Ca2LaOSn [P4/mmm]
functional: r2SCAN meta-GGA
ε2^inter(3 eV): 11
ε2^inter(5 eV): 5.7